rev-vdW-DF2 gives Te<sub>8</sub>I [P1, #1] (intermediate pair) a shortest I···I pair distance d<sub>min</sub> of 3.740 Å.